First-principles data

| Formula | Case | Functional | Remark | Isotropic ¹³C hyperfine coupling a [MHz] | Axial ¹³C hyperfine coupling b (A∥ = a + 2b) [MHz] | Net spin on the atom (in its Voronoi cell) [electrons] |
|---|---|---|---|---|---|---|
| 4H-SiC | gallium–beryllium defect pair (Ga<sub>Si</sub>–Be<sub>Si</sub>), 4H polytype, charge 0, spin 1/2, on the hexagonal site of Si and the hexagonal site of Si, about C1 symmetry, nucleus: C with 1 Be at 1.83 Å, 2 Si at 1.84 to 1.86 Å and 1 Ga at 2.09 Å, 3.1 Å from the atom with the most spin | DD-PBE0 on HSE06 geometries | not fully relaxed; probably depends on the cell's size | 5.60 | 6.97 | 0.058 |
| diamond (C) | vacancy–germanium defect pair (V<sub>C</sub>–Ge<sub>C</sub>), charge -1, spin 1/2, about C2h symmetry, nucleus: C with 3 C at 1.50 to 1.53 Å and 1 Ge at 2.02 Å, with the most spin, mean of 4 alike | DD-PBE0 on HSE06 geometries | - | 76.8 | 21.4 | 0.185 |